Calculated properties

At the r2SCAN+U level, monoclinic KFeSi2O6 (C2) shows a formation energy of -2.60 eV/atom. At the r2SCAN+rVV10 level, monoclinic La8Ru3I2Cl2 (C2/m) shows a net magnetic moment of 0.00 μB/atom.